Computed values

Formula, Case, Method, Remark, "lg(k_rev/s⁻¹) at 300 °C, site-normalised, unit coverages"
the reaction Si3H8* → SiH3SiH2SiH2* + H* on Si-terminated C54-TiSi2(111) precovered with 4.4 CH3CH(CH3)O per nm², 1.36 nm² cell, harmonic transition-state theory on optB88-vdW//rev-vdW-DF2, "the same calculation in rev-vdW-DF2 missed its lab check on clean surfaces' barriers; the surface itself rearranges; the layer rearranges into a higher form than its reference, and a lower one may exist; the layer has a lower arrangement that the search missed; the saddle has no imaginary mode on a rigid slab; counts from the reactant's rearranged layer; the top may be too high, as its layer is in a higher form than the reactant's; the search may have missed a lower arrangement of the layer; the barrier may be too low, as DFT didn't follow the whole path", -4.2
dissociation of adsorbed CH₃CH₂OH into adsorbed CH₃CHOH and H on CO-precovered Ru(0001) (9.8 CO per nm²), simulation cell of 1.02 nm² in the surface plane, harmonic transition-state theory on RPBE//rev-vdW-DF2, "includes a transfer of charge that depends on the cell, and is probably overstated; the barrier may be too high, as the path starts above the reactants' lowest state", -4.3
reaction Mo(CO)₅* → Mo(CO)₄* + CO* on Mo/Si-terminated tetragonal MoSi₂(110), -, harmonic transition-state theory on rev-vdW-DF2, "this method missed its lab check on barriers; a ligand is bound by another atom than usual; the barrier may be far too high, as the path may not begin at the reactant's lowest pose; no saddle, as the path falls straight to the products", 0.5
the reaction Zn(C2H5)2F* + RhF5* → Rh(C2H5)F5* + Zn(C2H5)F* on Rh(111), -, harmonic transition-state theory on optB88-vdW//rev-vdW-DF2, "the same calculation in rev-vdW-DF2 missed its lab check on barriers; only an estimate, as no saddle converged; a reactant or product has no intact minimum; further bonds break past the saddle", 7.7
reaction H2O2* → 2 OH* on Ir(111) precovered with 1.9 hfac per nm², "1.61 nm² cell, hfac: hexafluoroacetylacetonate", harmonic transition-state theory on r2SCAN+rVV10//rev-vdW-DF2, "the same calculation in rev-vdW-DF2 missed its lab check on clean surfaces' barriers; the layer rearranges into a higher form than its reference, and a lower one may exist; the saddle has no imaginary mode on a rigid slab; the saddle is mainly another motion than the bond's breaking", -9.9
WOF* dissociation into WF* and O* on the Si-terminated (112) surface of tetragonal WSi₂ with 9.6 preadsorbed F atoms per nm², simulation cell of 1.24 nm² in the surface plane, harmonic transition-state theory on optB88-vdW//rev-vdW-DF2, "the same calculation in rev-vdW-DF2 missed its lab check on clean surfaces' barriers; the surface itself rearranges; the barrier may be too high, as the path starts above the reactants' lowest state; may include a further rebuilding of the surface", 0.8
"decomposition of HI* to H* and I* on the (101̄2) surface of TaSi₂, Si-terminated and precovered with 6.5 I per nm²", simulation cell of 1.53 nm² in the surface plane, harmonic transition-state theory on r2SCAN+rVV10//rev-vdW-DF2, "the same calculation in rev-vdW-DF2 missed its lab check on clean surfaces' barriers; the surface itself rearranges; the barrier may be too high, as the path starts above the reactants' lowest state; the layer rearranges into a higher form than its reference, and a lower one may exist; the search may have missed a lower arrangement of the layer", 4.6
reaction H2* → 2 H* on Ru/Si-terminated CsCl-type RuSi(110) precovered with 14.4 Si per nm², simulation cell of 0.97 nm² in the surface plane, harmonic transition-state theory on RPBE//rev-vdW-DF2, the surface itself rearranges, 1.2